DFT results

band alignment (HSE06, as a correction to r2SCAN) run on perovskite lanthanum scandate(100) surface finished: barrier for electrons from cubic SiC by HSE06 = 3.33 eV, barrier for holes from cubic SiC by HSE06 = 0.32 eV, limiting barrier from cubic SiC by HSE06 at the most stable face = 0.32 eV
band alignment (HSE06, as a correction to r2SCAN) run on SrGeTeO6 [P312], (0001) surface (remark: about 2.9 eV less on a face of like energy) finished: barrier for electrons from cubic SiC by HSE06 = 3.96 eV
band alignment (HSE06, as a correction to r2SCAN) run on triclinic Hf7O16Ti(111) surface [#2] finished: barrier for electrons from cubic SiC by HSE06 = 1.09 eV, barrier for holes from cubic SiC by HSE06 = 1.35 eV, limiting barrier from cubic SiC by HSE06 at the most stable face = 1.09 eV
band alignment (HSE06, as a correction to r2SCAN) run on rhombohedral B2GaO6Sc(10-14) surface [#148] finished: barrier for electrons from cubic SiC by HSE06 = 2.11 eV, barrier for holes from cubic SiC by HSE06 = 2.17 eV, limiting barrier from cubic SiC by HSE06 at the most stable face = 2.11 eV